| Compound | Symmetry | Case | Functional | Volume [Å³/atom] |
|---|---|---|---|---|
| tetragonal La3Ti2AlO9 | P4/mmm | +2% (100) biaxial strain | r²SCAN | 12.1 |